According to r²SCAN, Sc7Ge2Te2 in Imm2 has a largest spin moment within a sphere of 0.41 μB.
At the r²SCAN level, orthorhombic Ta3FeRu2 in No. 65 shows a largest spin moment within a sphere of 2.20 μB.
According to r²SCAN, cubic TaFeRuZn in No. 216 has a largest spin moment within a sphere of 2.18 μB.
According to r²SCAN, MnPd2Au in Fm-3m has a largest spin moment within a sphere of 4.29 μB.
According to r²SCAN, cubic Ti3Ni in No. 223 has a largest spin moment within a sphere of 0.37 μB and a best other order less best altermagnet of -2.7 meV per magnetic atom.
At the r²SCAN level, V4Cr2Si3C3 in C2/c shows a largest spin moment within a sphere of 1.14 μB and a best other order less best altermagnet of -96 meV per magnetic atom.
At the r²SCAN+rVV10 level, tetragonal K2OsCl4F2 in No. 139 shows a largest spin moment within a sphere of 0.94 μB.
At the r²SCAN level, orthorhombic RbSrZnF6 in No. 74 shows a largest spin moment within a sphere of 0.28 μB, a mean spin splitting in the top 1 eV of filled states of 0.010 eV, a mean spin splitting in the bottom 1 eV of empty states of 0.014 eV and a best other order less best altermagnet of 0.5 meV per magnetic atom.